Calculated properties

* CaBiAsO6 in #149: revTPSS hole eff. mass (directional harmonic avg.) 4.054 m_0